Crystal & System & Theory & Remark & Result \\
\hline
4H-carborundum & pair made of vanadium at the Si position and the C self-interstitial, 4H polytype, charge 0, Cs symmetry & r2SCAN & - & length of the defect's C-C bond 1.352 Å; total spin magnetic moment 1 Bohr magnetons \\
uncovered (111) face of aluminum & C atom (in C4F4; bonded to C, and to 3 Al of the surface) of reacted hexafluorobutadiene (split into 2 × F (on Al) and C4F4 (on Al)), coverage 0.91 per nm² & r2SCAN+rVV10 & other products may be lower & bond length d(C-C) 1.45 Å; minimum C–Al bond distance to the substrate 1.98 Å; maximum bond length r_max(C–Al_surf) 1.99 Å; z − z(top heavy atom of the adsorbate-free surface) 1.0 Å \\